Crystal, Space group, Theory, Mean on site force constant (V) [N/m], Mean on site force constant (O) [N/m]
paramontroseite VO2, Pnma, r2SCAN+U, 351, 226